First-principles data

According to r2SCAN meta-GGA, amorphous In53Al21Zn16Sn10 oxide (remark: a learned potential made the glass) has a static relative permittivity of 15.7.

At the r²SCAN with HSE06's shift level, Zn0.5Ga0.41Hf0.09O1.3 glass (remark: a learned potential made the glass) shows a RI at 633 nm of 1.972.

According to r²SCAN with HSE06's shift, gallium indium oxide glass (In/(Ga+In) = 0.5) (remark: a learned potential made the glass) has a RI at 633 nm of 2.009.

According to r²SCAN with HSE06's shift, Al0.68Zr0.32O1.66 glass (remark: a learned potential made the glass) has a calculated Eg (Tauc) of 5.51 eV and a RI at 633 nm of 1.879.

According to r²SCAN+rVV10, amorphous Sb24Ge10Se66 (remark: a learned potential made the glass) has a mass per unit volume of 4.830 g cm⁻³, a tensile modulus of 18.3 GPa, a mean coordination number (MCN) of 2.54, an average distance between bonded atoms of 2.540 Å and an E_form of -0.171 eV/atom.

According to r²SCAN with HSE06's shift, Se-Si-S glass (30 at.% Si and 30 at.% S, balance Se) (remark: a learned potential made the glass) has a RI at 1550 nm of 2.034.

At the r2SCAN meta-GGA level, silicon magnesium oxynitride glass (Mg/(Si+Mg) = 0.4, N/(N+O) = 0.46) (remark: a learned potential made the glass) shows a static relative permittivity of 8.53.

At the r²SCAN with HSE06's shift level, Si0.37B0.34Y0.29O1.69 glass (remark: a learned potential made the glass) shows a calculated Eg (Tauc) of 6.54 eV and a RI at 633 nm of 1.665.